Calculated properties

crystal & symmetry & system & method & remark & result \\
\hline
pristine Pt(111) surface & - & reaction WF5* → WF4* + F* (further dissociation; following WF6 → WF5* + F*; the grafted W is bonded to one Pt of the surface), 1.07 nm² slab cell & r2SCAN+rVV10 & its electronic state is in doubt & W-F distance at the transition state (a bond that the reaction breaks) 2.74 Å; lower bound on the transition state's imaginary frequency 103 cm-1 \\
α-cristobalite SiO2(101) with 4.9 single silanols per nm² & - & band of the symmetric C-H stretch of CH3 bonded to C (6 modes per cell) at the reacting site after the step O-H* + Hf(NEt2)4 → O-Hf(NEt2)3* + HNEt2, 1.6 nm² cell & PBEsol & not checked against measurements; the product may have lower forms & infrared intensity (per cell, field normal to the surface) 30 km/mol \\
3C-CSi & F4̄3m, no. 216 & S(C), charge state +1, 1 unpaired electron, free-carrier scattering neglected & PBEsol (partly with r2SCAN force constants) + T-matrix and Boltzmann transport & the same calculation in r2SCAN missed its lab check on dopants that give free carriers; the defect's scattering is probably a little low; leaves out scattering by the defect's spin or reorientation; may not be converged in the phonon mesh & lattice thermal conductivity at 300 K (1e17 defects/cm³) 482 W/(m K); lattice thermal conductivity at 300 K (1e18 defects/cm³) 475 W/(m K); lattice thermal conductivity at 300 K (1e19 defects/cm³) 426 W/(m K); lattice thermal conductivity at 300 K (1e20 defects/cm³) 282 W/(m K); lattice thermal conductivity at 300 K (1e21 defects/cm³) 142 W/(m K) \\
reaction MoOF4(g) + 3/16 chd(g) → Mo(s) + 1/8 CF4(g) + CF2O(g) + 3/2 HF(g) & - & chd: 1,3-cyclohexadiene & r2SCAN+rVV10//rev-vdW-DF2 & this method missed its lab check, putting depositions too far uphill & electronic reaction energy 3.18 eV; reaction free energy with each gas at 1 bar (200 °C) 2.21 eV; reaction free energy with each gas at 1 bar (300 °C) 2.02 eV; reaction free energy with each gas at 1 bar (400 °C) 1.83 eV \\
H_i in the interfacial region of Si₂N₂O on Si(001) & - & 0.5 Å deep in the Si from interface 1, bonds to 1 Si at charge +1 vs. 1 Si at charge -1 & HSE06 & one site in one model & net spin moment (charge state 0) 1 μB; length of the H atom's shortest bond, to Si (charge state 0) 1.518 Å; intrinsic atomic orbital (IAO) charge of the H atom (charge state 0) -0.12 e; largest Hirshfeld spin of one atom, on Si (charge state 0) 0.38 μB \\
argutite (GeO₂) & - & Sc(Ge), charge 0, spin 1/2, about Cs symmetry, nucleus: Ge with 6 O at 1.83 to 1.97 Å, 1.97 Å from the atom with the most spin & HSE06 & the isotropic part lacks core polarization & principal ⁷³Ge hyperfine value (smallest in size) 6.16 MHz; principal ⁷³Ge hyperfine value (middle in size) 6.37 MHz; principal ⁷³Ge hyperfine value (largest in size) 6.78 MHz \\
wurtzite ZnO & P63mc & N on O's site next to interstitial H, net spin 1 μB at charge +1 and 0 μB at charge 0, in a metastable form at charge 0 & HISS & the carrier changes its orbital on the way; one vibration describes it poorly; from an extrapolated curve; such barriers missed their lab check, and real ones can be far lower & classical capture barrier from the configuration-coordinate curves (hole capture at charge 0) 0.00 eV \\
wurtzite GaN & P6₃mc, no. 186 & Cd(Ga)–Mn(Ga), charge 0, spin 3/2, about Cs symmetry, nucleus: N with 1 Mn at 1.79 Å, 2 Ga at 1.96 Å and 1 Cd at 2.26 Å, 1.79 Å from the atom with the most spin & HSE06 & - & net p spin on the atom (in its PAW sphere) -0.105 electrons \\
solid Cr(tBu-dad)2 & - & molecular solid, space group: P1̄, formula units per primitive cell: 4 & rev-vdW-DF2 & - & density 1.171 g/cm³ \\
ferroelectric LiTaO3 & R3c & Sn on Ta's site & r2SCAN & this charge state isn't settled & distance from the Sn atom to its nearest neighbour, O (charge +3) 1.94 Å; displacement of the Sn atom from the lattice site (charge +3) 0.31 Å \\
bilayer of H-WSeTe (Se-W-Te from the bottom) on H-WSeTe (Te-W-Se from the bottom) sliding from AbA BaB to AbA CbC stacking & - & stacking written from the bottom layer up, anion sites capitalized & rev-vdW-DF2 & not checked against measurements & lattice constant (fixed at the lone layer's) 3.414 Å \\
In-Zn-O in the amorphous phase (In:Zn at. ratio 2:1) & - & In atom (bonded to 5 O; 3.98 Å from the defect) at an O vacancy holding one H (charge +1; as H on metal; the missing O was bonded to 3 In and 1 Zn; nearest metals Zn at 2.0 Å, In at 2.1 Å, In at 2.2 Å, In at 2.8 Å and In at 3.5 Å) & LAK on r2SCAN geometries & such values missed their lab check, which had only other elements; a learned potential made the glass; the sign means little, as η is near 1 & quadrupole coupling C_Q of ¹¹⁵In -104 MHz \\
SiF₃-NHSiH₃ + H2O reaction in aqueous solution (Si–N cleavage, silicon nitride cluster model) & - & associative path, 1 extra explicit water, pure water & DLPNO-CCSD(T)/CBS//B3LYP-D4 plus ωB97M-V/SMD solvation & this method missed its lab check & Gibbs energy of the reactant complex relative to the separated reactants (25 °C) 19.9 kJ/mol; Gibbs energy of the first transition state relative to the separated reactants (Si-O forms, 25 °C) 22.4 kJ/mol; Gibbs energy of the first intermediate relative to the separated reactants (adduct, 25 °C) 19.0 kJ/mol; Gibbs energy of the second transition state relative to the separated reactants (2 H transfers, 25 °C) 69.8 kJ/mol; Gibbs energy of the second intermediate relative to the separated reactants (adduct, 25 °C) -13.7 kJ/mol; Gibbs energy of the product complex relative to the separated reactants (25 °C) -34.4 kJ/mol \\
reaction Ru(cymene)(tmm)* → Ru(tmm)* + cymene* on Ru(0001) precovered with 7.5 O per nm² & - & 1.59 nm² cell, cymene: p-cymene, tmm: trimethylenemethane & harmonic transition-state theory on optB88-vdW//rev-vdW-DF2 & the same calculation in rev-vdW-DF2 missed its lab check on clean surfaces' barriers; the path may rise further; any barrier to entering the layer is left out; only an estimate, as no saddle converged; may be too fast, as any rise to the separated fragments isn't counted & log10 of the reaction probability per collision from the gas (300 °C, if the layer doesn't block it) -4.4 \\
In-Ga-O in the amorphous phase (In:Ga at. ratio 1:2) & - & In atom (bonded to 5 O; to 6 O without the defect; 2.68 Å from the defect) at an O vacancy holding one H (charge +1; as H on metal; the missing O was bonded to 3 In and 1 Ga; nearest metals Ga at 1.9 Å, In at 2.1 Å, In at 2.3 Å, In at 2.7 Å and In at 3.6 Å) & LAK on r2SCAN geometries & such values missed their lab check, which had only other elements; a learned potential made the glass & quadrupole coupling C_Q of ¹¹⁵In 205 MHz \\
bulk GaN (P63mc) in which zirconium occupies 6.25% of the gallium positions (impurity density 2.7×10²¹ cm⁻³) & - & periodic neutral impurities, r2SCAN lattice of the undoped host, spin-orbit coupling neglected & HSE06 on r2SCAN geometries & not checked against measurements; dopant states pin the Fermi level, so the carrier count is an estimate & mean energy of the lowest majority-spin Zr d level in the conduction band (above the valence band edge) 4.96 eV; bottom of the lowest majority-spin Zr d level in the conduction band (above the valence band edge) 4.63 eV; top of the lowest majority-spin Zr d level in the conduction band (above the valence band edge) 5.24 eV; filling of the lowest majority-spin Zr d level in the conduction band 18 %; share on Zr of the lowest majority-spin Zr d level in the conduction band 60 % \\